Simulation summary

crystal, case, theory, remark, longitudinal acoustic velocity along c (open circuit) [km/s]
In-substituted wurtzite AlN (8.33% cation-site substitution), "(0001) growth plane, -3% biaxial strain, disorder represented by a single quasi-random Al44In4N48 supercell", r2SCAN+rVV10, not checked against measurements, 10.94